DFT results

r²SCAN+rVV10 predicts that Pd2NiBa8 (No. 12) has a nickel site moment of 0.06 μB.
r²SCAN+U gives Cs2Rb3PuO6 (C2/m) a plutonium site moment of 1.31 μB.
r²SCAN+U predicts that W2O5 (No. 65) has a tungsten site moment of 0.52 μB.
r²SCAN+rVV10 predicts that NpBaCl6 (No. 148) has a neptunium site moment of 2.86 μB.
r²SCAN predicts that CuSr2IO6 (No. 87) has a copper site moment of 0.11 μB.
r²SCAN gives CoFe2Zr3 (No. 123) an iron site moment of 1.69 μB and a cobalt site moment of 1.39 μB.
r²SCAN predicts that Pt2Ni (No. 71) has a nickel site moment of 1.00 μB and a platinum site moment of 0.41 μB.
r²SCAN gives EuTl2P4O12 (No. 82) a europium site moment of 6.76 μB.